Simulation summary

Compound, Space group, Theory, Remark, Alloy formation enthalpy from the P2/m parent compounds Ca4PAsI2 and Mg4PAsI2 [meV atom⁻¹]
monoclinic Ca2Mg2PAsI2, P2/m, r2SCAN, doubtful: the cell and its end members may not have kept one structure, -3.078